According to harmonic transition-state theory on RPBE//rev-vdW-DF2, RuCl(CO)3* + AlH3Cl* → RuHCl(CO)3* + AlH2Cl* on RuAl(110) (Al/Ru termination) (remark: further bonds break past the saddle) has a log10 of the forward reaction rate per site in s⁻¹ at unit coverages and 200 °C of 8.6, a log10 of the forward reaction rate per site in s⁻¹ at unit coverages and 300 °C of 9.5, a log10 of the forward reaction rate per site in s⁻¹ at unit coverages and 400 °C of 10.2 and a log10 of the site-normalized backward rate constant in s⁻¹ at unit coverages, 300 °C of 5.0. At the harmonic transition-state theory on r2SCAN+rVV10//rev-vdW-DF2 level, the step Ru(acac)2(CO)2* → Ru(acac)2(CO)* + CO* on the (0001) face of ruthenium precovered by 13.2 Al atoms per nm² (1.59 nm² cell, acac: acetylacetonate) (remark: the same calculation in rev-vdW-DF2 missed its lab check on clean surfaces' barriers; the surface itself rearranges; the barrier may be far too high, as the path may not begin at the reactant's lowest pose; the search may have missed a lower arrangement of the layer; may be too fast, as any rise to the separated fragments isn't counted) shows a log10 of the forward rate constant in s⁻¹ at 200 °C of -5.9, a log10 of the forward rate constant in s⁻¹ at 300 °C of -2.5 and a log10 of the forward rate constant in s⁻¹ at 400 °C of -0.1. At the harmonic transition-state theory on optB88-vdW//rev-vdW-DF2 level, the reaction RhCl(PF3)2* + Si* → Rh(PF3)2* + SiCl* on Rh(211) (remark: the same calculation in rev-vdW-DF2 missed its lab check on barriers; a bond is so stretched that an adsorbate may be little more than its pieces; a lower path, on which other bonds change too, may exist; the barrier may be far too high, as the path may not begin at the reactant's lowest pose) shows a log10 of the forward reaction rate per site in s⁻¹ at unit coverages and 200 °C of -3.6, a log10 of the forward reaction rate per site in s⁻¹ at unit coverages and 300 °C of -0.8 and a log10 of the forward reaction rate per site in s⁻¹ at unit coverages and 400 °C of 1.2. At the harmonic transition-state theory on RPBE//rev-vdW-DF2 level, the reaction Ni(Me-amd)2* → Ni(CH3NC(CH3)NCH2)(Me-amd)* + H* on Ni/Si-terminated NiSi(111) precovered with 2.6 H per nm² (1.54 nm² cell, Me-amd: N,N'-dimethylacetamidinate) (remark: may be too fast, as any rise to the separated fragments isn't counted) shows a log10 of the forward rate constant in s⁻¹ at 200 °C of 2.5, a log10 of the forward rate constant in s⁻¹ at 300 °C of 4.3, a log10 of the forward rate constant in s⁻¹ at 400 °C of 5.6 and a decadic logarithm of the reactive sticking coefficient at 300 °C in the absence of blocking by the layer of -2.3. According to harmonic transition-state theory on r2SCAN+rVV10//rev-vdW-DF2, the reaction Ir(EtCp)(CO)2* → Ir(CO)2* + (EtCp)* on Ir(111) precovered with 1.9 (EtCp) per nm² (1.61 nm² of surface per periodic cell) (remark: the same calculation in rev-vdW-DF2 missed its lab check on clean surfaces' barriers; an adsorbate's ring lies on the surface, and has nearly left its metal; the barrier may be too high, as the path starts above the reactants' lowest state; may be too fast, as any rise to the separated fragments isn't counted) has a log10 of the forward rate constant in s⁻¹ at 200 °C of 5.6, a log10 of the forward rate constant in s⁻¹ at 300 °C of 7.0 and a log10 of the forward rate constant in s⁻¹ at 400 °C of 7.9. At the harmonic transition-state theory on RPBE//rev-vdW-DF2 level, H loss from adsorbed (CH3)3CNH2 to give (CH3)3CNH* and H* on Mo(110) after preadsorption of 2.3 C5H5 per nm² (1.75 nm² of surface per periodic cell) (remark: may be too fast, as any rise to the separated fragments isn't counted; the reactant is unbound in this method, so this means little) shows a log10 of the forward rate constant in s⁻¹ at 200 °C of 4.1, a log10 of the forward rate constant in s⁻¹ at 300 °C of 5.7 and a log10 of the forward rate constant in s⁻¹ at 400 °C of 6.8. At the harmonic transition-state theory on r2SCAN+rVV10//rev-vdW-DF2 level, *Ni(C2H4)Cl → *NiCl + *C2H4 on the Al-terminated (100) facet of NiAl (remark: the same calculation in rev-vdW-DF2 missed its lab check on barriers) shows a log10 of the forward rate constant in s⁻¹ at 200 °C of 6.5, a log10 of the forward rate constant in s⁻¹ at 300 °C of 7.7, a log10 of the forward rate constant in s⁻¹ at 400 °C of 8.6 and a log10 of the site-normalized backward rate constant in s⁻¹ at unit coverages, 300 °C of 6.3. At the harmonic transition-state theory on optB88-vdW//rev-vdW-DF2 level, C2H2(ads) → CHC(ads) + H(ads) on Al-terminated D023-ZrAl3(110) (remark: the same calculation in rev-vdW-DF2 missed its lab check on barriers) shows a log10 of the forward rate constant in s⁻¹ at 200 °C of -1.8, a log10 of the forward rate constant in s⁻¹ at 300 °C of 0.9, a log10 of the forward rate constant in s⁻¹ at 400 °C of 2.9, a log10 of the site-normalized backward rate constant in s⁻¹ at unit coverages, 300 °C of 6.3 and a log10 of the reaction probability per incident gas molecule at 300 °C of 0.0. According to harmonic transition-state theory on RPBE//rev-vdW-DF2, reaction of adsorbed Ni(tmeda)Cl2 with adsorbed AlI3 to give adsorbed Ni(tmeda)Cl and adsorbed AlClI3 on Al-terminated Ni2Al3(10-11) (tmeda: tetramethylethylenediamine) (remark: further bonds break past the saddle) has a log10 of the forward reaction rate per site in s⁻¹ at unit coverages and 200 °C of 7.3, a log10 of the forward reaction rate per site in s⁻¹ at unit coverages and 300 °C of 8.3 and a log10 of the forward reaction rate per site in s⁻¹ at unit coverages and 400 °C of 9.0. According to harmonic transition-state theory on r2SCAN+rVV10//rev-vdW-DF2, the reaction SiHF2* → SiF2* + H* on Si-terminated ZrSi2(021) (axes c < a < b) (remark: the same calculation in rev-vdW-DF2 missed its lab check on barriers) has a log10 of the forward rate constant in s⁻¹ at 200 °C of 7.0, a log10 of the forward rate constant in s⁻¹ at 300 °C of 8.0, a log10 of the forward rate constant in s⁻¹ at 400 °C of 8.8 and a log10 of the site-normalized backward rate constant in s⁻¹ at unit coverages, 300 °C of 3.5. At the harmonic transition-state theory on RPBE//rev-vdW-DF2 level, the reaction Cu(cod)* → Cu(cyclo[CH2CH2CHCHCH2CHCHCH])* + H* on Al/Cu-terminated η2-CuAl(001) (axes b < c < a) (cod: 1,5-cyclooctadiene) (remark: the barrier may be too low, as DFT didn't follow the whole path) shows a log10 of the forward rate constant in s⁻¹ at 200 °C of 3.4, a log10 of the forward rate constant in s⁻¹ at 300 °C of 5.2, a log10 of the forward rate constant in s⁻¹ at 400 °C of 6.4 and a log10 of the site-normalized backward rate constant in s⁻¹ at unit coverages, 300 °C of 5.7. According to harmonic transition-state theory on RPBE//rev-vdW-DF2, the reaction Cu(hfac)(cod)* → Cu(cod)* + hfac* on Al-terminated θ-CuAl2(001) precovered with 1.6 hfac per nm² (1.83 nm² cell, cod: 1,5-cyclooctadiene, hfac: hexafluoroacetylacetonate) (remark: the surface itself rearranges; the layer rearranges into a higher form than its reference, and a lower one may exist; an adsorbed state may be short-lived; it may split as it lands; the barrier may be far too high, as the path may not begin at the reactant's lowest pose; may be too fast, as any rise to the separated fragments isn't counted; the reactant is unbound in this method, so this means little) has a log10 of the forward rate constant in s⁻¹ at 200 °C of 5.1, a log10 of the forward rate constant in s⁻¹ at 300 °C of 6.6 and a log10 of the forward rate constant in s⁻¹ at 400 °C of 7.6.